First-principles data

formula, space group, system, functional, strain at the best simple match to ZnO(0001) [%], smallest cell that fits ZnO(0001) within 2% [Å²]
WMg3N4, "Pmn21, orthorhombic", substrate: ZnO(0001), r²SCAN, 3.9, 181